DFT results

* rutile SnO2 (space group P4_2/mnm), tin vacancy paired with tantalum replacing tin, charge -2, spin 1/2, about C1 symmetry, nucleus: Sn with 6 O at 2.05 to 2.08 Å, 3.98 Å from the atom with the most spin: HSE (remark: the isotropic part lacks core polarization) isotropic ¹¹⁹Sn hyperfine coupling constant A_iso 21.4 MHz, anisotropic ¹¹⁹Sn hyperfine coupling constant b (A∥ = a + 2b) -0.28 MHz
* amorphous mixed oxide of indium, gallium and zinc in the atomic proportions 4:2:3, In atom (neighbours O at 2.17, 2.17, 2.17, 2.21, 2.22 and 2.35 Å; nearest metal Zn at 2.94 Å; 4.78 Å from the defect) at an O vacancy holding one H (charge 0; as H on metal; the missing O was bonded to 1 In, 1 Ga and 2 Zn; nearest metals Zn at 1.8 Å, Ga at 1.9 Å, Zn at 2.1 Å, In at 2.6 Å and Zn at 3.3 Å): LAK on r2SCAN geometries (remark: a learned potential made the glass; it may ionize in a larger cell; this form is never the stable one in HSE06) s contribution to the local spin moment in the PAW sphere 0.007 electrons, α minus β p-electron population in the atom's PAW sphere 0.002 electrons, local d spin magnetization in the PAW sphere 0.000 electrons
* OH-terminated α-cristobalite SiO2(101) with 4.9 OH nm⁻² as single silanols, reaction O-Sc(C5H5)2* + H2O → O-Sc(C5H5)(OH)* + CpH (co-reactant's ligand exchange; following O-H* + ScCp3 → O-Sc(C5H5)2* + CpH; the grafted Sc is bonded to one O and one OH of the surface), computational cell spanning 1.63 nm^2: r2SCAN+rVV10 (remark: not checked against measurements; includes a rearrangement of the surface) E_ads before reaction (negative = bound) -1.12 eV
* beta-Ga2O3 (space group C2/m), Fe on Ga's site next to interstitial H, charge 0, spin 2, on the Ga site with 6 O at a mean 2.00 Å, about C1 symmetry, nucleus: O with 3 Ga at 1.84 to 2.03 Å and 1 Fe at 2.17 Å, 2.17 Å from the atom with the most spin: r2SCAN on HSE06 geometries Voronoi spin population of the atom 0.045 electrons
* NbSi2 (space group P6_222), interstitial antimony: r²SCAN (remark: not checked against measurements; it pushes an atom of Si off its site) Sb defect formation energy (reference: elemental bulk Sb) 4.49 eV
* (NH2 + H)/AlN(10-10) at a coverage of one NH2 on each surface Al and one H on each surface N, reaction N-H* + Ti(NMe2)4 → N-Ti(NMe2)3* + HNMe2 (first ligand exchange), computational cell spanning 0.93 nm^2: transition-state theory on rev-vdW-DF2//r2SCAN+rVV10 (remark: r2SCAN+rVV10 missed its lab check on barriers; other bonds change too; the products lie above the transition state) log10 of the first-order rate constant in s⁻¹ for barrier crossing from the adsorbed state at 100 °C 4.0, log10 of the first-order rate constant in s⁻¹ for barrier crossing from the adsorbed state at 200 °C 5.6, log10 of the first-order rate constant in s⁻¹ for barrier crossing from the adsorbed state at 300 °C 6.6, log10 of the first-order rate constant in s⁻¹ for barrier crossing from the adsorbed state at 400 °C 7.3
* bare β-Si3N4(10-10), C atom (in C3H9Si; bonded to 3 H and Si; C-Si 1.88 Å) of reacted SiMe3Cl (split into C3H9Si (on N) and Cl (on Si)), coverage 0.76 per nm²: PBEsol ΔSCF on r2SCAN+rVV10 geometries (remark: its lab check passed, but had no case like this; other products may be lower) C 1s BE (vs. E_vac of the adsorbate-free surface, one-point calibration to experiment) 289.58 eV
* amorphous mixed oxide of indium, gallium and zinc in the atomic proportions 2:1:3, O atom (bonded to 2 In, 1 Ga and 1 Zn; to 1 In, 1 Ga and 1 Zn without the defect; 3.89 Å from the defect) at interstitial H (charge -1; as H on metal; nearest metals Ga at 1.6 Å, Zn at 1.9 Å, Zn at 3.1 Å, In at 3.2 Å and In at 3.3 Å): r²SCAN (remark: not checked against measurements; a learned potential made the glass; usually not the lowest form at this charge; includes a lasting rearrangement of the glass; without the cell's charged background, about 0.2 eV higher per unit of positive charge; with the core hole its sign may differ) initial-state O 1s core-level binding energy shift relative to the O average in the defect-free film 0.21 eV, ΔE_B(O 1s, initial state) with respect to the same site in the defect-free cell 0.20 eV
* reaction MoO2(acac)2* → MoO(acac)2* + O* on Mo(111), acac: acetylacetonate: harmonic transition-state theory on RPBE//rev-vdW-DF2 (remark: only an estimate, as no saddle converged) lg(k_fwd/s⁻¹) at 200 °C 7.2, lg(k_fwd/s⁻¹) at 300 °C 8.3, lg(k_fwd/s⁻¹) at 400 °C 9.0, log10 of the reverse rate coefficient in s⁻¹ per surface site at 300 °C, for unit coverages of the reacting species 4.4, log10 of the fraction of gas-phase collisions with the surface that lead to reaction at 300 °C 0.0
* unpassivated clean GaSb(110) surface, reaction Si2H6(g) → SiH3* + SiH3* (dissociative adsorption; SiH3 goes to the Sb atom and SiH3 to the Ga atom) at two bonded surface atoms (bare Ga and bare Sb), 1.58 nm² simulation cell: rev-vdW-DF2//r2SCAN+rVV10 (remark: r2SCAN+rVV10 missed its lab check on barriers) energy barrier measured from the adsorbed state 1.53 eV, transition-state energy relative to the separated reactants 1.05 eV, ΔE‡_rev 1.76 eV, overall kinetic barrier (largest cumulative energy climb between any state and a later one) 1.53 eV
* BiSbTe3 (space group P2/m), aluminum replacing antimony, ordered alloy: r2SCAN+rVV10 net atomic charge of Al from Bader analysis, defect charge state 0 1.85 e
* F-43m ZnTe with [Ga_Zn] = 1.1×10²¹ cm⁻³ (6.25% of Zn sites), non-SOC calculation, ordered array of charge-neutral dopants, undoped r2SCAN+rVV10 cell parameters: LAK on r2SCAN geometries (remark: not checked against measurements; its carriers are neither clearly free nor bound) calculated occupied–unoccupied gap of the doped cell on the sampled k-grid 0.109 eV
* a-InZnO (In:Zn = 1:1), In atom (with a share of the trapped electrons; neighbours O at 2.10, 2.16, 2.24 and 2.61 Å; H at 2.42 Å; nearest metal Zn at 2.63 Å; 1.6 Å from the defect) at an O vacancy with one H 2.0 Å away (charge -1; as H on metal; the missing O was bonded to 1 In and 3 Zn; the metals nearest to the vacant site are In at 1.6 Å, Zn at 1.9 Å, Zn at 2.1 Å, Zn at 2.6 Å and Zn at 3.3 Å): r²SCAN (remark: such values missed their lab check, which had only other elements; a learned potential made the glass; it may ionize in a larger cell; metals trap two of the electrons, and in HSE06 such forms are almost never as stable as charge +1) C_Q (e²qQ/h) of ¹¹⁵In -326 MHz, asymmetry parameter of the nuclear quadrupole interaction 0.59
* a free-standing (101) film of 6 cation layers cut from tetragonal (P42/nmc) ZrO2, indexed on a 3.6 × 3.6 × 5.2 Å cell, 1×2 cell, bare, doped with 1 Si for Zr per 91 Å² cell, dopants in the outermost cation layer: r2SCAN+rVV10 (remark: not checked against measurements) ECN_av(Si) 3.9, mean Si–ligand bond length 1.641 Å, average Bader charge of Si 3.19 e, mean bond-vector change far from the dopant atoms 0.01 Å
* HCN(ads) on Mo3Si(110) with Si termination and a precoverage of 17.7 Si/nm², periodic surface cell of 1.35 square nanometres: optB88-vdW//rev-vdW-DF2 (remark: the same calculation in rev-vdW-DF2 missed its lab check on clean surfaces; the search may have missed a lower arrangement of the layer) E_ads (negative if bound) -1.44 eV, change in adsorbate binding energy from the clean surface (positive = weakened, negative = strengthened) 0.00 eV
* monoclinic HfO2 (space group P21/c), interstitial W, net spin 1 μB at charge -3 and 0 μB at charge -4: DD-r2SCAN (remark: one charge is never the lowest (negative U); such barriers missed their lab check, and real ones can be far lower) classical electron capture barrier at charge -3 from the configuration coordinate diagram 0.11 eV, ΔE_b for e⁻ capture (Marcus), initial charge state -3 0.04 eV
* cleavage of SiH3Cl* into SiH3* + Cl* on a TaSi2(10-12) slab terminated by Si and pre-covered by 7.9 CH3O per nm², periodic surface cell of 1.53 square nanometres: harmonic transition-state theory on optB88-vdW//rev-vdW-DF2 (remark: the same calculation in rev-vdW-DF2 missed its lab check on clean surfaces' barriers; the surface itself rearranges; an adsorbed state may be short-lived; it may split as it lands; the layer has a lower arrangement that the search missed; the search may have missed a lower arrangement of the layer; may include a further rebuilding of the surface; no saddle, and the path may rise further) lg(k_fwd/s⁻¹) at 200 °C 9.2, lg(k_fwd/s⁻¹) at 300 °C 9.8, lg(k_fwd/s⁻¹) at 400 °C 10.3
* a bilayer of PtSSe (Se-Pt-S from the bottom) on SnS2 in AbC AbC stacking, sites lettered from the bottom, anions in capitals, strained to a common lattice: r2SCAN+rVV10 (remark: not checked against measurements) vacuum-aligned VBM (upper-side vacuum as zero, at 0.41 of the Γ-to-K path) -6.653 eV, contribution of layer 1 from the bottom to the valence band maximum 2 %, contribution of layer 2 from the bottom to the valence band maximum 98 %, E_CBM at M w.r.t. the vacuum above the top surface -5.941 eV, wavefunction weight on layer 1 from the bottom at the conduction band edge E_c 96 %, wavefunction weight on layer 2 from the bottom at the conduction band edge E_c 4 %
* Al/Co-terminated CoAl(110) with one Co atom 0.2 Å below the surface replaced by Sc, Sc moves off-site on relaxation: rev-vdW-DF2 (remark: this method missed its lab check on pure metals) substitution energy ΔE_sub (Sc source: solid Sc, Co sink: bulk ferromagnetic Co) -0.17 eV, energy of segregation from the corresponding site 4.1 Å deep to this site (negative if favorable) -2.26 eV
* GaP, gallium self-interstitial, total magnetic moment 0 μB for q = +1 and 1 μB for q = 0: HSE (remark: one charge is never the lowest (negative U); such values missed their lab check) E_rel (q = +1, from the q = 0 geometry) 1.03 eV
* Cu (space group Fm-3m), interstitial C paired with Ni substituting for Cu, 108 atoms in the defect-free supercell: r²SCAN Ni–C separation in the most stable configuration found 1.78 Å
* Co (space group P6_3/mmc), self-supporting film (orientation (11-20), thickness 1.1 nm), 9-layer slab: GGA-PBEsol (remark: not checked against measurements) energy per atom relative to the bulk crystal at 0 K 0.344 eV per atom, energy relative to bulk, normalised to the nominal surface area (T = 0 K) 2.94 J m⁻²
* gas-phase abstraction pathway from In(CH3)3 + NH2 to In(CH2)(CH3)2 + NH3: ωB97X-D3(BJ) first reactant's reacting C–H bond length 1.10 Å, Mayer bond order of the first reactant's reacting carbon–hydrogen bond 0.95, Hirshfeld atomic charge on indium in reactant 1 0.60 e, q(C) at the reaction center of reactant 1 (Hirshfeld) -0.31 e
* a-GaZnO (Ga:Zn = 1:2), O atom (bonded to 2 Ga and 1 Zn; 2.74 Å from the defect) at an O vacancy (charge +2; the missing O was bonded to 1 Ga and 2 Zn; nearest metals Zn at 1.7 Å, Ga at 2.6 Å, Zn at 3.1 Å, Zn at 3.2 Å and Ga at 3.3 Å): r²SCAN (remark: not checked against measurements; a learned potential made the glass; without the cell's charged background, about 0.2 eV higher per unit of positive charge; with the core hole its sign may differ) initial-state O 1s core-level binding energy shift relative to the O average in the defect-free film 0.17 eV, ΔE_B(O 1s, initial state) with respect to the same site in the defect-free cell 0.21 eV
* Mo3Al (space group Pm-3n), sodium diffusing by the vacancy mechanism, on the Mo sublattice, in a pair with one Mo vacancy: r²SCAN QTAIM charge of Na in the ground-state configuration 0.74 e, Na magnetic moment in the lowest-energy configuration 0 μB, relaxation volume Ω_rel of the lowest-energy state 1.0 Å^3, d_min(Na-Al) in the lowest-energy configuration 2.66 Å, d_min(Na-Mo) in the lowest-energy configuration 2.96 Å
* monoclinic ZrO2 (space group P21/c), Cl on O's site next to N on O's site, charge +1, spin 1/2, on the O site with 3 Zr at a mean 2.09 Å and the O site with 3 Zr at a mean 2.09 Å, about C1 symmetry, nucleus: Zr with 6 O at 2.06 to 2.30 Å and 1 N at 2.16 Å, 2.16 Å from the atom with the most spin: DD-PBE0 on HSE06 geometries (remark: this charge is never the stable one) e²qQ/h (⁹¹Zr) -23.6 MHz, Voronoi spin population of the atom 0.007 electrons
* GaN, silver replacing gallium, charge -1, spin 1/2, about C3v symmetry, nucleus: N with 4 Ga at 1.96 Å, 5.35 Å from the atom with the most spin: HSE net p-electron spin within the atom's projector augmented-wave sphere 0.005 electrons
* PF3-precovered Ir(111) (2.9 PF3 per nm²) with adsorbed CH3CH2I, periodic surface cell of 1.03 square nanometres: rev-vdW-DF2 (remark: this method missed its lab check on clean surfaces) E_ads (negative if bound) -1.24 eV, change in adsorbate binding energy from the clean surface (positive = weakened, negative = strengthened) -0.07 eV
* RuSi (space group Pm-3m), migration of the sodium interstitial: RPBE on r2SCAN geometries (remark: not checked against measurements) migration energy for three-dimensional diffusion 2.96 eV, formation energy of the highest transition state for Na migration, referenced to bulk Na 10.16 eV
* SiH2(NEt2)2 adsorbed on bare Ti(0001), coverage 0.64 per nm², reacted: split into SiC8H20N2 (on Ti) and 2 × H (on Ti), 1 Si-H and 1 C-H bonds opened: vdW-DF2 shortest N-Ti bond length between adsorbate and surface 2.26 Å
* bare RuAl(110), surface Al atom (bonded to 6 Ru and 3 Al, and to C of the adsorbate; 0.1 Å below the adsorbate-free surface's top heavy atom) beside intact adsorbed phenol, coverage 1.00 per nm²: r2SCAN+rVV10 minimum bond distance r_min(Al–Ru) 2.46 Å, Al-Ru bond length (max) 2.65 Å, minimum Al–Al bond length 2.83 Å, maximum bond distance r_max(Al–Al) 2.96 Å, Al–C bond length to the adsorbate 2.33 Å
* formation of [Te(HO2)(OH)3] and H2O from [TeO(OH)2(H2O)] and H2O2 in aqueous solution, ligand, in any protonation state: peroxide: ωB97M-V/SMD//B3LYP-D4 with no outer waters (remark: not checked against measurements, and ωB97M-V/SMD's mean absolute error on binding constants is 9.3 log units) log K_eq at 25 °C -0.2, standard Gibbs energy of reaction (Δ_rG°) at 25 °C 0.9 kJ/mol